Computed values

| Formula | Symmetry | System | Functional | Enthalpy of solution of S [eV] | S solution enthalpy at saturation [eV] | S solute misfit volume ΔV [Å3] |
|---|---|---|---|---|---|---|
| B20 nickel monosilicide | P213, no. 198 | isolated S solute atom | r²SCAN | 1.64 | 2.70 | 5.3 |